HSE06 hybrid DFT gives a (0001)-oriented film of Pd3Rh2 (film thickness ~11 Å, {111}-oriented with respect to the parent cubic axes, Ru in place of the outermost Rh) a theoretical E_g of 0.00 eV. HSE03 gives the (110) surface of CoPt2 [I4/mmm] (7.6 Å film) a theoretical E_g of 0.00 eV. DFT (PBEsol) gives orthorhombic Pb3TeO4I2 [Amm2, no. 38] a theoretical E_g of 1.68 eV. DFT (PBEsol) predicts that a (11-20) slab of trigonal Ga2Zn2YSr [P-3m1, no. 164] (6.7 Å slab) has a theoretical E_g of 0.00 eV. r2SCAN meta-GGA predicts that In3GaAs2Sb2 [C2/m] has a theoretical E_g of 0.00 eV. HSEsol predicts that rhombohedral HgGe2S2 [R-3m, no. 166] has a theoretical E_g of 0.56 eV. r2SCAN+rVV10 gives the (110) surface of SnGe2 [Imma] (9.9 Å film, hydrogen-capped) a theoretical E_g of 1.26 eV. PBEsol+DMFT gives tetragonal Ti2SiAsTe2 [P-4m2, no. 115] a theoretical E_g of 0.00 eV. HISS predicts that a (10-10) slab of hexagonal CaSb [P6_3/mmc, no. 194] (12.3 Å slab) has a theoretical E_g of 0.00 eV. DFT (PBEsol) predicts that a (11-20) slab of rhombohedral Ru4WTi3 [R-3m, no. 166] (6.5 Å slab) has a theoretical E_g of 0.00 eV. HSE06 hybrid DFT predicts that a (100) film of BaRhPdSb2 (about 9 Å thick (on the ordered crystal's own axes), with Co for the outermost Rh) has a theoretical E_g of 0.00 eV. PBEsol+D3(BJ) gives a sheet of BiTe2 [C2/m] (3 layers) a theoretical E_g of 0.48 eV. HSE12 predicts that triclinic GaAl3Se2S2Te2 [P1, no. 1] has a theoretical E_g of 3.04 eV. HISS predicts that the (100) surface of Ba2UCuO6 [I4/m] (11.4 Å film) (remark: doubtful) has a theoretical E_g of 0.00 eV. rMS-RPBEl gives the (001) surface of Ti2Rh3 [I4/mmm] (14.9 Å film) a theoretical E_g of 0.00 eV. r2SCAN meta-GGA gives orthorhombic Rh2RuTa [Cmcm, no. 63] a theoretical E_g of 0.00 eV. mTASK predicts that a (001) slab of monoclinic Pt2Mg5 [C2/c, no. 15] (3.7 Å slab) has a theoretical E_g of 0.00 eV. HSE06 hybrid DFT gives a (110)-oriented film of TiSrF6 (slab thickness of about 9 Å, surface indexed in the ordered cell) a theoretical E_g of 5.25 eV. HSE06 hybrid DFT predicts that a (110) slab of tetragonal AlAu3Mn2 [P4mm, no. 99] (7.1 Å slab) has a theoretical E_g of 0.00 eV. HISS gives a nanosheet of monoclinic Ga2TeS [C2/m, no. 12] (2 monolayers) a theoretical E_g of 2.13 eV. Measurements on bulk BP (zinc blende, F-43m) find a band gap of 2.0 eV. DFT (PBEsol) gives the (110) surface of zinc-blende BP [F-43m] (19.2 Å film) a theoretical E_g of 0.27 eV. As measured, bulk BiCsS2 (β, CsSbS2 type, P21/c) has a band gap of 1.43 eV. SCAN+rVV10 predicts that a (001) slab of β-BiCsS2 (3.6 Å slab) has a theoretical E_g of 2.28 eV. HSE06 hybrid DFT gives the (100) surface of IrSi [P21/c] (8.4 Å film) a theoretical E_g of 0.00 eV. r2SCAN meta-GGA predicts that the (010) surface of Pb2CdS2Se [P1] (4.2 Å film) has a theoretical E_g of 1.99 eV.